Kr in P6_3/mmc / LDA / V/N 37.5 Å³ per atom
ThCaRbCsSe4 in P2/m / PBEsol / Hill shear modulus 19.48 GPa / VRH Young's modulus 49.26 GPa / frequency of the highest optical mode at Γ in the computed cell 197.0 cm^-1 / E_mix (ref. Rb2CaThSe4 and Cs2CaThSe4, both P2/m) 0.417 meV atom⁻¹ / Poisson's ratio from the Hill-averaged bulk and shear moduli 0.264 / longitudinal sound velocity v_l (polycrystalline) 3.437 km s⁻¹
AlGaSrTe4 in P4/nbm / PBEsol (remark: doubtful) / ε_s 13.1
Mg2Nb2Ti in I4/mmm / mBEEF / V/N 18.6 Å³ per atom
AsPO2F6 in P-1 / rVV10 / calculated direct band gap 4.063 eV
PtIrO4 in Cmmm / SevenNet-l3i5 (machine-learned potential) / frequency of the highest optical mode at Γ in the computed cell 732.7 cm^-1
ScInTe2 in P63/mmc / r²SCAN / formation energy from the elements -1.00 eV per atom
InNb3 in P4/mmm / HSE06 / electronic density of states near the Fermi level (within about 0.4 eV) 0.468 states/eV per atom
Ge3Si2C in I-4m2, at 2.5 GPa / PBEsol / V/N 17.5 Å³ per atom
CuRu4Ta3 in Pmmm, +3% uniaxial strain along [001] / r²SCAN / longest Cu bond length in the first coordination shell 3.185 angstrom / strain averaged over the two transverse directions -0.874 %
MnP-type ZrTe / HSE06 / electronic density of states near the Fermi level (within about 0.4 eV) 0.346 states/eV per atom
Ag2MgGeS4 in P-42m / PET-OMat-S (machine-learned potential) (remark: without LO-TO splitting) / maximum zone-center phonon frequency (no LO-TO splitting) 343 cm^-1
GaInAg2 in P4/mmm / SevenNet-l3i5 (machine-learned potential) / formation energy from the elements 0.02 eV per atom
HfRb2Cl2I4 in C2/m, -1% uniaxial strain along [100] / HSE06 / V/N 40.4 Å³ per atom
Ga3InAsSb3 in Cm, at 3 GPa / HSE06 / calculated electronic band gap 0.00 eV
ZnCaP in C2/m / PBEsol (remark: doubtful) / electron effective mass 0.44 mₑ
AlSc2K3Sb3H3 in R3, on the lattice of Rb3Sc2AlSb3H3 / HISS+SOC / calculated electronic band gap 2.36 eV
Fe6BGe2 in P-62m / PBEsol / net magnetization 1.39 Bohr magnetons per atom
BaSiF6 in R-3m, +3% uniaxial strain along [0001] / PET-MAD-S 1.6 (machine-learned potential) / strain-induced change in total energy 3.936 meV atom⁻¹ / uniaxial stress (tension positive) 3.071 GPa
2-MnP4 / rev-vdW-DF2 / calculated direct band gap 0.632 eV [experiment: MnP4 (monoclinic 8-layer (8L), C2/c): band gap = 0.28 eV (single crystal, thermal gap, twice the resistivity activation energy, resistivity vs temperature)]
MgPd2Zn in P4/mmm / r²SCAN / electronic density of states near the Fermi level (within about 0.2 eV) 0.240 states/eV per atom / ⟨v_F⟩ 10.07 10⁵ m/s / free-carrier plasma energy averaged over all directions 6.951 eV / intraband plasma energy for polarisation parallel to the basal plane 6.152 eV / c-axis unscreened plasma energy 8.320 eV / direction-averaged ρλ 11.79 10⁻¹⁶ Ω m²
Sn6AuNi5 in R-3 / LDA / V/N 17.3 Å³ per atom
NbIrPb in F-43m / PBEsol (remark: doubtful) / ε_s 34.5
ScLuTe2BrCl in Pmm2 / HISS / calculated direct band gap 2.020 eV